Computed values

[r2SCAN meta-GGA] BaMgIn11 (C2/m), (001) face, BaIn2 termination above 2 In: work function = 3.0 eV